Calculated properties

Calculations on arsenic at the nitrogen position (As_{N}) in beta-Si3N4 (at the 6h position with 3 Si nearest neighbours, average bond length 1.74 Å) with DD-RSH-CAM (remark: this charge state isn't settled) yield a d_min(As–N), q = +4 of 2.09 Å, an off-center displacement of As (charge state +4) of 1.63 Å, a d_min(As–N), q = +3 of 2.30 Å, an off-center displacement of As (charge state +3) of 1.41 Å, a d_min(As–Si), q = +2 of 2.30 Å and an off-center displacement of As (charge state +2) of 1.24 Å. With HSE06, we obtain for arsenic at the aluminum position (As_{Al}) in wurtzite AlN a d_min(As–N), q = -4 of 2.07 Å and an off-center displacement of As (charge state -4) of 0.71 Å. Calculations on arsenic at the indium position (As_{In}) in ordered In0.125Al0.875N [Cm] (atomically ordered alloy) with DD-RSH-CAM yield a d_min(As–N), q = +2 of 1.80 Å, an off-center displacement of As (charge state +2) of 0.01 Å, a d_min(As–N), q = 0 of 1.89 Å and an off-center displacement of As (charge state 0) of 0.04 Å. With HSE06, we obtain for As on Al's site in Al7BN8 [Cm] (an ordered alloy, on the 4b site with 4 N neighbours at a mean 1.90 Å) (remark: this charge state isn't settled) a d_min(As–N), q = +2 of 1.74 Å, an off-center displacement of As (charge state +2) of 0.12 Å, a d_min(As–N), q = 0 of 1.91 Å, an off-center displacement of As (charge state 0) of 0.29 Å, a d_min(As–N), q = -2 of 2.00 Å and an off-center displacement of As (charge state -2) of 0.50 Å.